GGA-PBEsol gives MgGa2O4 (space group Cmcm) a Θ_D (elastic) of 620.4 K.